Simulation summary

Crystal & Case & Theory & Remark & Trap energy ET − EV for the 0/-1 transition, with EV of 4H-SiC [eV] \\
\hline
O vacancy with added 2 H near the interface of SiO2 on the polar faces of 4H-SiC (model 3) & a-SiO2, 0.8 Å from interface 1 with the Si-terminated (0001) face of 4H-SiC & hybrid DFT (HSE06) & one site in one model; one charge is only metastable; this method missed its lab check & 3.50 \\